Relaxed structures from a DFT study of Lu on Hf's site next to a vacancy of O in HfO2 (P21/c)

They can include metastable forms and reference structures, such as a clean host or a free molecule. Learned potentials proposed many of the starting structures, and made any amorphous part.

A periodic cell (Hf47LuO95, charge +1), relaxed in r2SCAN:
143
Lattice="-4.2421 10.3633 -5.2226 4.2421 10.3633 5.2226 11.0983 -5.1817 -5.2226" pbc="T T T"
Hf 7.764 7.543 -8.915
O 6.119 6.49 -7.99
O 6.6 3.889 -7.77
O 6.668 9.117 -7.722
O 8.555 6.863 -7.078
O 3.351 6.932 -7.009
O 8.463 1.857 -6.909
Hf 5.072 2.796 -6.747
Hf -0.02 7.983 -6.745
Hf 5.082 8.006 -6.749
Hf 7.313 0.22 -6.293
Hf 2.2 5.395 -6.32
Lu 7.164 5.434 -6.348
Hf 2.202 10.587 -6.312
Hf 7.308 10.573 -6.307
O 9.062 -0.824 -6.063
O 3.928 4.329 -6.047
O -1.231 9.433 -5.966
O 3.927 9.524 -6.043
O 9.035 9.502 -6.028
O 10.86 -3.861 -5.346
O 5.732 1.318 -5.338
O 10.904 1.304 -5.33
O 0.629 6.516 -5.332
O 10.819 6.523 -5.305
O 5.672 6.569 -5.29
O 0.624 11.693 -5.331
O 5.736 11.707 -5.344
O 10.849 11.71 -5.326
O 10.987 3.887 -5.243
O 6.197 3.805 -5.096
O 1.12 9.033 -5.119
O 6.246 9.043 -5.11
O -2.148 11.263 -4.455
O 8.046 0.846 -4.392
O 2.926 6.018 -4.406
O 8.104 6.006 -4.438
O 2.935 11.225 -4.405
O 8.053 11.233 -4.415
Hf 9.773 -0.229 -4.133
Hf 4.657 4.953 -4.125
Hf 9.771 10.148 -4.13
Hf -0.45 10.159 -4.131
Hf 4.67 10.153 -4.139
Hf 9.763 15.326 -4.134
Hf 9.806 5.075 -3.98
Hf 6.88 2.375 -3.707
Hf 11.976 2.354 -3.692
Hf 6.881 7.543 -3.704
Hf 1.81 7.564 -3.73
Hf 12.006 7.588 -3.685
Hf 1.767 12.741 -3.698
Hf 6.866 12.74 -3.706
Hf 11.961 12.781 -3.674
O 8.62 3.469 -3.499
O 8.587 -1.719 -3.434
O 3.478 3.451 -3.417
O 3.508 8.626 -3.438
O 8.607 8.627 -3.423
O -1.626 13.844 -3.418
O 3.483 13.819 -3.424
O 8.565 13.819 -3.431
O -1.723 8.816 -3.202
O 5.307 1.257 -2.723
O 10.408 1.264 -2.734
O 0.193 6.435 -2.732
O 5.307 6.428 -2.708
O 10.443 6.466 -2.659
O 0.196 11.614 -2.716
O 5.289 11.615 -2.723
O 10.453 11.613 -2.718
O 5.293 16.798 -2.721
O 5.786 -1.251 -2.499
O 0.693 3.934 -2.508
O 5.798 3.919 -2.494
O 10.929 3.944 -2.498
O 0.716 9.084 -2.525
O 5.803 9.093 -2.502
O 10.91 9.109 -2.484
O 0.691 14.3 -2.489
O 5.79 14.288 -2.504
O 2.516 1.697 -1.821
O 12.716 1.724 -1.828
O 7.614 1.752 -1.797
O 2.494 6.9 -1.809
O 7.631 6.89 -1.821
O 12.739 6.928 -1.782
O 2.488 12.091 -1.784
O 7.603 12.076 -1.807
O 2.502 17.26 -1.807
Hf -0.773 7.823 -1.616
Hf -0.871 2.806 -1.518
Hf 4.235 2.792 -1.528
Hf 9.336 2.807 -1.533
Hf 4.222 7.982 -1.52
Hf 9.326 8.011 -1.502
Hf -0.905 13.177 -1.528
Hf 4.222 13.171 -1.527
Hf 1.324 0.215 -1.09
Hf 1.378 5.354 -1.07
Hf 6.437 5.396 -1.09
Hf 1.306 10.595 -1.099
Hf 6.423 10.577 -1.09
Hf 1.317 15.777 -1.073
Hf 11.572 5.413 -1.048
O 3.07 4.298 -0.797
O 8.177 4.331 -0.836
O 13.277 4.316 -0.808
O 2.995 9.472 -0.806
O 8.142 9.491 -0.799
O 3.038 14.684 -0.801
O 4.865 6.517 -0.108
O 9.975 6.534 -0.095
O 4.844 11.689 -0.116
O 0.256 3.832 0.109
O 5.374 3.843 0.117
O 10.468 3.852 0.104
O 5.333 9.03 0.107
O 10.474 9.045 0.114
O 0.258 14.227 0.13
O 5.359 14.199 0.097
O 0.253 19.392 0.109
O 12.279 6.044 0.829
O 2.084 6.051 0.82
O 7.18 6.055 0.803
O 2.01 11.195 0.82
O 7.172 11.232 0.797
O 2.094 16.473 0.852
Hf 3.812 4.964 1.106
Hf 8.9 4.971 1.083
Hf 3.769 10.147 1.085
Hf 8.896 10.156 1.092
Hf 3.793 15.314 1.061
Hf 6.002 7.557 1.525
Hf 11.104 7.567 1.533
Hf 6.003 12.729 1.518
O 2.566 8.649 1.788
O 7.707 8.659 1.819
O 2.63 13.81 1.787
O 4.427 6.446 2.509
O 4.424 11.623 2.492
O 4.896 9.107 2.713
Hf 3.347 7.989 3.695

A periodic cell (Hf47LuO95, net moment 1 μB), relaxed in r2SCAN:
143
Lattice="-4.2421 10.3633 -5.2226 4.2421 10.3633 5.2226 11.0983 -5.1817 -5.2226" pbc="T T T"
Hf 7.719 7.601 -8.988
O 6.259 6.484 -7.964
O 6.611 3.862 -7.783
O 6.684 9.11 -7.728
O 8.47 1.749 -7.007
O 3.384 6.902 -7.026
Hf 5.077 2.8 -6.753
Hf -0.015 8 -6.742
Hf 5.107 7.985 -6.735
Hf 7.303 0.218 -6.314
Lu 7.285 5.346 -6.305
Hf 2.196 5.399 -6.314
Hf 2.199 10.579 -6.31
Hf 7.307 10.58 -6.311
O 9.153 4.369 -6.064
O 9.034 -0.854 -6.043
O 3.911 4.316 -6.036
O 9.002 9.422 -6.017
O -1.19 9.52 -6.029
O 3.925 9.498 -6.037
O 10.849 -3.84 -5.357
O 5.73 1.321 -5.336
O 10.853 1.339 -5.335
O 0.62 6.52 -5.339
O 10.861 6.54 -5.339
O 5.674 6.557 -5.283
O 0.623 11.696 -5.328
O 5.736 11.701 -5.342
O 10.848 11.701 -5.332
O 6.191 3.817 -5.097
O 1.117 9.03 -5.111
O 6.241 9.045 -5.11
O 8.04 0.865 -4.407
O 2.914 6.032 -4.403
O 8.121 6.143 -4.423
O -2.204 11.223 -4.351
O 2.934 11.22 -4.408
O 8.058 11.237 -4.427
Hf 9.757 -0.204 -4.135
Hf 4.653 4.974 -4.133
Hf 9.775 4.976 -4.148
Hf -0.464 10.147 -4.123
Hf 4.662 10.141 -4.133
Hf 9.764 10.137 -4.126
Hf 9.78 15.322 -4.133
Hf 6.861 2.374 -3.697
Hf 11.99 2.376 -3.697
Hf 1.761 7.558 -3.703
Hf 6.872 7.552 -3.699
Hf 11.99 7.554 -3.694
Hf 1.769 12.727 -3.704
Hf 6.865 12.736 -3.708
Hf 11.976 12.741 -3.694
O 8.606 -1.726 -3.425
O 3.478 3.457 -3.41
O 8.585 3.475 -3.438
O -1.623 8.617 -3.438
O 3.488 8.629 -3.426
O 8.579 8.672 -3.386
O -1.642 13.789 -3.374
O 3.482 13.813 -3.429
O 8.557 13.837 -3.427
O 5.296 1.257 -2.718
O 10.411 1.259 -2.724
O 0.196 6.436 -2.729
O 5.301 6.433 -2.7
O 10.426 6.438 -2.718
O 0.174 11.627 -2.715
O 5.292 11.619 -2.727
O 10.407 11.593 -2.72
O 5.304 16.806 -2.722
O 5.801 -1.253 -2.498
O 0.682 3.93 -2.502
O 5.792 3.926 -2.489
O 10.91 3.922 -2.496
O 0.688 9.112 -2.506
O 5.79 9.11 -2.495
O 10.915 9.096 -2.499
O 0.683 14.297 -2.49
O 5.786 14.29 -2.501
O 2.49 1.734 -1.779
O 7.611 1.731 -1.798
O 12.74 1.709 -1.801
O 2.499 6.914 -1.793
O 7.612 6.903 -1.792
O 12.732 6.906 -1.802
O 2.489 12.097 -1.796
O 7.605 12.077 -1.811
O 2.497 17.293 -1.785
Hf -0.898 2.812 -1.54
Hf 4.221 2.807 -1.518
Hf 9.332 2.815 -1.529
Hf -0.883 7.993 -1.524
Hf 4.227 7.987 -1.521
Hf 9.333 7.988 -1.519
Hf -0.815 13.207 -1.514
Hf 4.222 13.168 -1.525
Hf 1.321 0.213 -1.087
Hf 1.326 5.408 -1.095
Hf 6.434 5.399 -1.08
Hf 11.552 5.397 -1.086
Hf 1.327 10.57 -1.083
Hf 6.436 10.576 -1.086
Hf 1.341 15.783 -1.074
O 3.035 4.306 -0.791
O 8.157 4.318 -0.809
O 13.277 4.313 -0.806
O 3.059 9.509 -0.819
O 8.155 9.492 -0.795
O 3.055 14.69 -0.821
O 4.854 6.509 -0.097
O 9.984 6.512 -0.107
O 4.866 11.695 -0.115
O 5.35 3.843 0.124
O 10.467 3.849 0.108
O 0.238 3.859 0.096
O 0.294 9.029 0.126
O 5.361 9.021 0.115
O 10.475 9.025 0.112
O 0.255 14.225 0.112
O 5.358 14.205 0.109
O 0.254 19.396 0.099
O 2.057 6.032 0.819
O 7.174 6.044 0.824
O 12.305 6.054 0.811
O 2.063 11.222 0.817
O 7.176 11.229 0.817
O 2.062 16.398 0.823
Hf 3.778 4.963 1.094
Hf 8.9 4.967 1.09
Hf 3.789 10.147 1.087
Hf 8.901 10.145 1.089
Hf 3.794 15.331 1.084
Hf 6.003 7.557 1.528
Hf 11.124 7.555 1.524
Hf 6.005 12.739 1.526
O 2.624 8.628 1.799
O 7.726 8.638 1.807
O 2.618 13.813 1.788
O 4.435 6.435 2.505
O 4.433 11.619 2.493
O 4.928 9.113 2.724
Hf 3.354 7.989 3.699

A periodic cell (Hf47LuO95, charge -1), relaxed in r2SCAN:
143
Lattice="-4.2421 10.3633 -5.2226 4.2421 10.3633 5.2226 11.0983 -5.1817 -5.2226" pbc="T T T"
Hf 7.756 7.555 -8.909
O 6.145 6.442 -7.989
O 6.663 9.113 -7.723
O 8.478 1.736 -7.013
O 3.355 6.921 -7.01
O 8.497 6.985 -7.044
Hf 5.096 2.814 -6.75
Hf -0.021 7.991 -6.744
Hf 5.103 7.971 -6.74
Hf 7.311 0.22 -6.312
Hf 2.192 5.399 -6.311
Lu 7.289 5.351 -6.339
Hf 2.2 10.577 -6.306
Hf 7.31 10.579 -6.312
O 9.038 -0.863 -6.036
O 3.911 4.329 -6.048
O 9.122 4.299 -6.009
O -1.195 9.498 -6.029
O 3.926 9.498 -6.037
O 9.052 9.532 -6.045
O 10.861 -3.841 -5.348
O 5.738 1.3 -5.337
O 10.851 1.334 -5.329
O 0.616 6.519 -5.335
O 10.861 6.523 -5.33
O 5.671 6.551 -5.287
O 0.625 11.699 -5.335
O 5.735 11.698 -5.335
O 10.854 11.71 -5.332
O 6.182 3.784 -5.116
O 1.117 9.026 -5.109
O 6.247 9.039 -5.113
O 8.047 0.855 -4.404
O 2.913 6.024 -4.396
O -2.171 11.23 -4.41
O 2.93 11.215 -4.402
O 8.051 11.234 -4.415
O 8.058 6.047 -4.338
Hf 9.772 -0.223 -4.13
Hf 4.664 4.97 -4.146
Hf 9.758 4.963 -4.14
Hf -0.456 10.144 -4.129
Hf 4.662 10.14 -4.137
Hf 9.772 10.149 -4.134
Hf 9.76 15.33 -4.118
Hf 6.867 2.364 -3.704
Hf 11.992 2.376 -3.699
Hf 6.873 7.539 -3.706
Hf 1.762 7.55 -3.698
Hf 11.986 7.556 -3.698
Hf 1.759 12.736 -3.698
Hf 6.876 12.734 -3.699
Hf 11.974 12.746 -3.692
O -1.61 13.83 -3.452
O 8.592 -1.73 -3.427
O 3.484 3.449 -3.425
O 8.595 3.437 -3.424
O -1.646 8.648 -3.412
O 3.489 8.625 -3.43
O 8.597 8.645 -3.425
O 3.487 13.808 -3.433
O 8.587 13.825 -3.424
O 5.298 1.255 -2.723
O 10.416 1.256 -2.722
O 0.195 6.426 -2.727
O 5.295 6.43 -2.703
O 10.424 6.446 -2.716
O 0.192 11.616 -2.724
O 5.286 11.62 -2.727
O 10.41 11.628 -2.722
O 5.292 16.801 -2.723
O 5.79 -1.252 -2.498
O 0.686 3.921 -2.497
O 5.8 3.927 -2.503
O 10.904 3.927 -2.498
O 0.685 9.105 -2.503
O 5.789 9.112 -2.497
O 10.912 9.114 -2.499
O 0.695 14.295 -2.505
O 5.79 14.292 -2.5
O 2.501 1.729 -1.795
O 7.606 1.728 -1.788
O 12.725 1.736 -1.795
O 2.493 6.922 -1.789
O 7.595 6.933 -1.773
O 12.729 6.911 -1.792
O 2.494 12.098 -1.793
O 7.6 12.077 -1.816
O 2.495 17.277 -1.788
Hf -0.886 2.807 -1.519
Hf 4.226 2.812 -1.528
Hf 9.333 2.808 -1.525
Hf -0.879 7.99 -1.513
Hf 4.225 7.991 -1.521
Hf 9.333 7.99 -1.526
Hf -0.901 13.171 -1.533
Hf 4.221 13.168 -1.526
Hf 1.324 0.226 -1.08
Hf 1.327 5.397 -1.086
Hf 6.437 5.402 -1.089
Hf 11.547 5.401 -1.088
Hf 1.322 10.577 -1.081
Hf 6.438 10.581 -1.092
Hf 1.321 15.76 -1.082
O 3.059 4.333 -0.826
O 8.163 4.327 -0.82
O 13.27 4.318 -0.822
O 3.062 9.515 -0.82
O 8.16 9.502 -0.811
O 3.053 14.688 -0.82
O 4.866 6.523 -0.106
O 9.962 6.514 -0.115
O 4.869 11.699 -0.114
O 5.363 3.846 0.107
O 10.466 3.844 0.109
O 0.25 3.855 0.113
O 0.307 9.024 0.123
O 5.36 9.028 0.123
O 10.471 9.017 0.11
O 0.25 14.217 0.119
O 5.356 14.206 0.11
O 0.241 19.407 0.16
O 2.067 6.046 0.813
O 7.166 6.035 0.826
O 12.257 6.035 0.819
O 2.071 11.228 0.818
O 7.177 11.225 0.813
O 2.056 16.393 0.826
Hf 3.797 4.972 1.086
Hf 8.9 4.965 1.086
Hf 3.789 10.147 1.091
Hf 8.903 10.146 1.083
Hf 3.785 15.326 1.088
Hf 6.001 7.555 1.531
Hf 11.113 7.556 1.525
Hf 6.006 12.739 1.522
O 2.628 8.629 1.797
O 7.724 8.633 1.8
O 2.62 13.809 1.796
O 4.429 6.439 2.505
O 4.436 11.618 2.495
O 4.924 9.108 2.745
Hf 3.345 7.995 3.71
